Simulation summary

R-3m Bi2GeTe4(0001) on R-3m YOF(0001) by r2SCAN+rVV10 with HSE06 band edges → valence offset (film less substrate) 2.30 eV, conduction offset (film less substrate) -4.01 eV
P6$_{3}$/mcm Zr$_{5}$Si$_{3}$ (0001) deposited on P$\bar{3}$m1 AgScSe$_{2}$ (0001) by r2SCAN+rVV10 → shortest distance across 2.53 Å, interface dipole -0.599 eV
P4$_{2}$/mnm MgF$_{2}$ (110) deposited on Ibam Ba$_{2}$ZnBi$_{2}$ (011), fit 2 by r2SCAN+rVV10 → work of separation 0.721 J/m², shortest distance across 2.59 Å, interface dipole 0.396 eV
Pnma Sr2Si(001) on P-3m1 CaZn2As2(10-11) by r2SCAN+rVV10 → work of separation 0.915 J/m², shortest distance across 2.28 Å, interface dipole -0.868 eV
BN/MoSeTe bilayer by r2SCAN+rVV10 → binding energy 16.8 meV/Å², spacing 3.68 Å, interface dipole -0.195 eV
Pm$\bar{3}$m AuZn (110) deposited on Fm$\bar{3}$m SrS (100) by r2SCAN+rVV10 → shortest distance across 2.41 Å, interface dipole 1.50 eV
Y4Ga2O (I4/mmm) by r2SCAN → bulk modulus 77 GPa
P$\bar{6}$2m SrAs (10$\bar{1}$0) deposited on P3$_{1}$21 Te (10$\bar{1}$0) by r2SCAN+rVV10 → work of separation 0.979 J/m², shortest distance across 2.68 Å, interface dipole -1.90 eV